Computed values

compound & space group & functional & computed Eg [eV] \\
\hline
lutetium titanium oxide (Lu4Ti3O12) & R-3, #148 & PBE0 & 5.0 \\